With PET-OMAD-S (machine-learned potential), we obtain for HfCu in R-3m (remark: without LO-TO splitting) a highest optical phonon frequency at Γ of 192 cm⁻¹.
Calculations on NaCl-type sodium bromide (under 8 GPa pressure) with GW (G₀W₀@PBE) yield a theoretical minimum direct energy gap of 7.203 eV. Experiment gives NaBr (rock-salt, Fm-3m) at ambient pressure a band gap of 7.5 eV (approximate).
Calculations on 3R-tungsten disulphide (-4.5% equibiaxial strain in (0001)) with PBE+D3(BJ) yield a strain perpendicular to the (0001) plane of 2.331 %.
Calculations on La2ScTiO6 in P4/mmm (under 8 GPa pressure) with PBE (remark: doubtful) yield a largest single-site spin moment (m_max) of 0.150 μB.